Simulation summary

Calculations on a Ga atom (bonded to 4 O; 3.99 Å from the defect) at an O vacancy holding two H (charge +2; as one H on metal and a hydroxyl; the missing O was bonded to 1 Ga and 2 Zn; nearest metals Ga at 1.8 Å, Zn at 2.5 Å, Zn at 2.8 Å, In at 3.1 Å and Ga at 3.7 Å) in low-density amorphous structure of InGaZnO4 at 4.75 grams per cubic centimetre with DFT-r2SCAN (remark: such values missed their lab check; a learned potential made the glass) yield a ⁷¹Ga QCC (C_Q) of 12.4 MHz and an asymmetry parameter η of the electric field gradient tensor of 0.68.